Crystal, Space group, Method, Result
CaYGa2, Amm2, DFT (r2SCAN), nearest neighbours (Ga–Ga) 2.60 Å; nearest neighbours (Y–Ga) 3.09 Å; nearest neighbours (Ca–Ga) 3.11 Å
Ba3Ag2Si2, C2/m, DFT (r2SCAN), field gradient Vzz (Ag) 16.6 ×10²¹ V/m²; field gradient's asymmetry (Ag) 0.55; field gradient Vzz (Si) -1.56 ×10²¹ V/m²; field gradient's asymmetry (Si) 0.95
orthorhombic BCl4Fr, Pmn2_1, r2SCAN+rVV10, formation energy -1.60 eV per atom
tetragonal AlMn3Ti4, P4/mmm, DFT (r2SCAN), "electrons per atom (filled shells, Ti 3d) 3.0; band centre from the Fermi level (filled shells, Ti 3d) -1.80 eV; electrons per atom (filled shells, Mn 3d) 5.9; band centre from the Fermi level (filled shells, Mn 3d) -1.76 eV; electrons per atom (filled shells, Al 3p) 2.6; band centre from the Fermi level (filled shells, Al 3p) -2.88 eV"
orthorhombic F6Fe2Mg, Pnnm, r2SCAN+U, formation energy -2.92 eV per atom
tetragonal Pd3Pt4Ru, I4/mmm, DFT (r2SCAN), plasma frequency 3.72 eV; rms Fermi velocity 2.36 ×10⁵ m/s; resistivity times mean free path 9.89 ×10⁻¹⁶ Ω m²; lowest plasma frequency 3.55 eV; highest plasma frequency 3.80 eV; resistivity times mean free path along best axis 9.61 ×10⁻¹⁶ Ω m²
tetragonal Nb8Zn, I4/mmm, DFT (r2SCAN), interband ε2 (0.5 eV) 121; interband ε2 (0.75 eV) 77; interband ε2 (1 eV) 59; interband ε2 (1.25 eV) 52; interband ε2 (1.5 eV) 38; interband ε2 (2 eV) 25
C6H9NO4, P212121, r2SCAN+rVV10, electron mass (along a) 2.0 m_e; electron mass (along c) 6.1 m_e; electron mass (along b) 13 m_e